Calculated properties

Calculations on CC(O)CO on Ir(100) with RPBE//rev-vdW-DF2 (remark: the same calculation in rev-vdW-DF2 missed its lab check) yield a reaction energy to form it from the gases CH4, H2O and H2 of 5.53 eV.
Calculations on Ge_Si defect near the interface between amorphous SiO2 and the amorphous InGaZnO4 beneath it (2.4 Å into the amorphous SiO2 from interface 2, at a site bonded to 4 O, Fermi level at the VBM of amorphous InGaZnO4, against Ge and Si) with r2SCAN meta-GGA (remark: one site in one model; not checked against measurements) yield a defect formation energy in charge state 0 of 3.75 eV.
Calculations on Ti on Si's site near the interface of SiO2 on Si0.75Ge0.25(001) strained to Si (1.3 Å into the amorphous SiO2 from interface 1, at a site bonded to 4 O, Fermi level at the VBM of Si0.75Ge0.25, against hcp Ti and Si) with HSE06 hybrid DFT (remark: one site in one model; a hybrid's energy for a metal is a doubtful reference; not checked against measurements) yield a defect formation energy in charge state 0 of -0.75 eV.
With RPBE//rev-vdW-DF2, we obtain for CC(O)CHCO adsorbed on Rh(100) (remark: the same calculation in rev-vdW-DF2 missed its lab check) a reaction energy to form it from the gases CH4, H2O and H2 of 6.75 eV.
With RPBE//rev-vdW-DF2, we obtain for SiH3SiH2 adsorbed on Si-terminated CoSi2(111) precovered with 1.8 PF3 per nm² (1.12 nm² cell) (remark: the same calculation in rev-vdW-DF2 missed its lab check on clean surfaces; an adsorbed state may be short-lived) a formation energy w.r.t. SiH4(g) + H2(g) of -0.17 eV.
Calculations on interstitial O in amorphous Ga-Zn-O with an Ga/Zn atomic ratio of 2/1 (at a site where it rests at charge 0 as a peroxide ion, with O bonded to Ga at 1.90 Å, and O bonded to Zn at 2.05 Å, Zn at 2.08 Å, Ga at 2.19 Å, Fermi level at the conduction band minimum, against ½O2) with r2SCAN meta-GGA (remark: a learned potential made the glass; not checked against measurements, and a related check on crystals missed; one site in one model; includes a lasting rearrangement of the glass) yield a formation energy in charge state -2 of -1.45 eV.
Calculations on interstitial H in the HfSiO4/Si(001) interface region (0.2 Å into the amorphous HfSiO4 from interface 2, the lower (001) face of Si against HfSiO4, bonded to 1 O at charge +1, bonded to 1 Si at charge -1, Fermi level at the VBM of Si, against H2 molecules) with r2SCAN meta-GGA (remark: one site in one model; not checked against measurements) yield a defect formation energy in charge state 0 of 0.56 eV and a defect formation energy in charge state -1 of 1.04 eV.
Calculations on interstitial H near the interface of SiO2 on relaxed Si0.5Ge0.5(001) (1.0 Å into the amorphous SiO2 from interface 2, bonded to 1 Ge + 1 Si at charge +1, bonded to 1 Si at charge -1, Fermi level at the VBM of Si0.5Ge0.5, against H2 molecules) with HSE06 hybrid DFT (remark: one site in one model; not checked against measurements) yield a defect formation energy in charge state +1 of 0.87 eV, a defect formation energy in charge state 0 of 1.45 eV and a defect formation energy in charge state -1 of 2.02 eV.
Calculations on an O vacancy near the interface of amorphous Al2O3 on β-Ga2O3(-201) (5.0 Å into the amorphous Al2O3 from interface 1, at a site bonded to 3 Al, Fermi level at the VBM of β-Ga2O3, against O2 molecules) with HSE06 hybrid DFT (remark: one site in one model; a lower structure may be missing; not checked against measurements) yield a defect formation energy in charge state +2 of -2.83 eV.
Calculations on La_Hf defect near the interface between amorphous HfO2 and the amorphous InGaZn4O7 beneath it (0.8 Å into the amorphous HfO2 from interface 1, at a site bonded to 5 O, Fermi level at the VBM of amorphous InGaZn4O7, against double hcp La and hcp Hf) with r2SCAN meta-GGA (remark: one site in one model; not checked against measurements) yield a defect formation energy in charge state +1 of 1.79 eV, a defect formation energy in charge state 0 of 2.96 eV and a defect formation energy in charge state -1 of 3.40 eV.
With RPBE//rev-vdW-DF2, we obtain for AlH(N(CH3)3) adsorbed on Al/Cu-terminated θ-CuAl2(101) (remark: the same calculation in rev-vdW-DF2 missed its lab check) a formation energy ΔEf with respect to solid aluminum and gaseous CH4, NH3 and H2 of 2.77 eV.
Calculations on an N vacancy near the interface of pseudomorphic Al0.5Ga0.5N on GaN(0001) (4.2 Å into the GaN from interface 1, the Ga face, (0001), of GaN against Al0.5Ga0.5N, at a site bonded to 4 Ga, Fermi level at the VBM of GaN, against N2 molecules) with HSE06 hybrid DFT (remark: one site in one model; not checked against measurements) yield a defect formation energy in charge state +3 of 0.14 eV, a defect formation energy in charge state +2 of 0.65 eV, a defect formation energy in charge state +1 of 1.07 eV, a defect formation energy in charge state 0 of 4.18 eV and a defect formation energy in charge state -1 of 7.34 eV.
Calculations on interstitial O near the a-Al2O3/a-SiO2 interface (0.7 Å into the amorphous SiO2 from interface 2, bonded to 1 Al + 1 Si at charge +1, bonded to 1 Al + 1 Si at charge -2, Fermi level at the VBM of amorphous Al2O3, against O2 molecules) with r2SCAN meta-GGA (remark: one site in one model; not checked against measurements) yield a defect formation energy in charge state 0 of 1.05 eV.